Simulation summary

LiCa2AsO in P4/mmm, tetragonal, cell parameters taken from LiCa2PO; TASK; computed band gap: 1.26 eV
α-PbF2; GLLB-SC; computed band gap: 6.96 eV; vs experiment: PbF2 (phase not stated): band gap 5.8 eV (300 K)
Sc2Se in P4/nmm; HSE06; computed band gap: 0.00 eV
CdSiF6 in R-3, rhombohedral; HSE06; computed band gap: 7.41 eV